First-principles data

| Compound | Space group | Case | Functional | Remark | Result |
|---|---|---|---|---|---|
| Ru2Al3 | No. 139 | Li_{Al} defect, most stable of the symmetry-inequivalent sites | r²SCAN | - | q_Bader(Li) 0.83 e; Li site moment, m(Li) 0 Bohr magnetons; defect relaxation volume -2.0 Å³; closest Li-Ru contact 2.56 Å; closest Li-Al contact 2.63 Å |
| MoC | No. 187 | Li diffusing by the vacancy mechanism, on the Mo sublattice, in a pair with one Mo vacancy | r²SCAN | - | QTAIM (Bader) net atomic charge of Li at the saddle point 0.86 e; μ(Li) at the transition state 0 Bohr magnetons; relaxation volume at the saddle point -0.1 Å³; closest Li-C contact in the saddle-point configuration 2.24 Å; closest Li-Mo contact in the saddle-point configuration 2.77 Å |
| Li_i in amorphous TaC | - | relaxed from the largest voids, site-averaged | r²SCAN | a learned potential made the glass | electrons lost by Li at its resting site (Bader analysis) 0.85 e; Bader volume of Li at rest 2.9 Å³; local moment on the Li atom at its resting site 0 Bohr magnetons; relaxed NN distance around Li 2.05 Å |
| TiSi | No. 62 | Li diffusing by the vacancy mechanism, replacing silicon, paired with a silicon vacancy, with b < c < a | r²SCAN | - | QTAIM (Bader) net atomic charge of Li at the saddle point 0.82 e; μ(Li) at the transition state 0.01 Bohr magnetons; relaxation volume at the saddle point 0.8 Å³; closest Li-Si contact in the saddle-point configuration 2.34 Å; closest Li-Ti contact in the saddle-point configuration 2.61 Å |
| V2N | No. 162 | Li_{V} defect | r²SCAN | - | q_Bader(Li) 0.85 e; Li site moment, m(Li) 0 Bohr magnetons; defect relaxation volume -0.6 Å³; closest Li-N contact 1.99 Å |
| VN | P-6m2 | Li migration by the vacancy mechanism, on V's site, paired with a vacancy of V | r²SCAN | a structure wasn't relaxed in its final electronic state | Q_Bader(Li), lowest-energy state 0.87 e; m_Li, lowest-energy state 0 Bohr magnetons; relaxation volume in the lowest-energy state -2.0 Å³; minimum Li-N distance in the ground state 2.04 Å; minimum Li-V distance in the ground state 2.58 Å |
| m-HfO2 | - | Sr_{Hf}-Li_{i}, charge -1, atom: Li with 5 O at 1.84 to 2.12 Å and 2 Hf at 2.43 to 2.56 Å, part of the defect | r²SCAN | - | Li Bader charge q (ground state) 0.82 e |